compound, symmetry, functional, remark, highest-frequency Γ mode without LO–TO splitting [cm-1]
MgZnF4, P-421m, SevenNet-l3i5 (machine-learned potential), without LO-TO splitting, 489
ZrTaB2, R-3m, PET-MAD-S 1.6 (machine-learned potential), without LO-TO splitting, 562